First-principles data

## monoclinic ZrO2(-111) hydroxylated to 4.5 bridged OH groups/nm², surface Zr atom (bonded to 6 O, and to N of the adsorbate; 1.4 Å below the adsorbate-free surface's top heavy atom) beside intact adsorbed Zr(NMe2)4, coverage 0.75 × 10¹⁴ cm⁻²
HSE06 ΔSCF on r2SCAN+rVV10 geometries results
remark: its lab check passed, but had no case like this; a bond of the surface opens; less sure for a transition metal in a compound
XPS chemical shift of Zr 3d5/2 from the substrate component: -0.08 eV